DFT results

InGaZnO$_4$ (amorphous, quench rate = 270 K/ps), O atom (bonded to 1 In, 2 Ga and 1 Zn; to 1 In, 1 Ga and 1 Zn without the defect; 2.71 Å from the defect) at an O vacancy holding two H (charge 0; as two H on metals; the missing O was bonded to 1 In, 1 Ga and 2 Zn; nearest metals Ga at 1.9 Å, Zn at 2.1 Å, Zn at 3.1 Å, In at 3.3 Å and In at 3.4 Å) by DFT-r2SCAN (remark: such values missed their lab check; a learned potential made the glass; includes a lasting rearrangement of the glass) -> C_Q(¹⁷O) 3.10 MHz, η$_Q$ 0.81